* WN2O7 in P21, No. 4: r2SCAN+rVV10 average volume per atom 12 Å^3/atom
* Ga4Si5O15 in C2, No. 5, no spin: r²SCAN formation enthalpy -2.6 eV/atom
* BaMn2Te2S in Pmmn, No. 59: r2SCAN+rVV10 rigidity modulus 15 GPa, tensile modulus 38 GPa
* Sc3Rh3SiP2 in P-62m, No. 189: r²SCAN average volume per atom 15 Å^3/atom
* Li2CoN in Immm, No. 71: PBEsol calculated band gap 0.0 eV
* Mg2CoRh5B2 in P4/mbm, No. 127: r²SCAN calculated density 8.50 g/cm³, ΔE vs. competing phases -48 meV/atom, cohesive energy of the solid 5.29 eV/atom, D(E_F) 0.43 per eV per atom
* Mg3MoN4 in Pmmn, No. 59: r²SCAN calculated density 4.63 g/cm³, cohesive energy of the solid 4.46 eV/atom, D(E_F) 0.062 per eV per atom
* MnMoO4 in I41md: r²SCAN rigidity modulus 66 GPa, tensile modulus 173 GPa